- the gas-phase ligand exchange SnCl2 + Ga(CH3)3 → Sn(CH3)Cl + Ga(CH3)2Cl: r2SCAN-D4//ωB97X-D3(BJ) (remark: not checked against measurements) enthalpy of reaction at 298 K 8.2 kJ/mol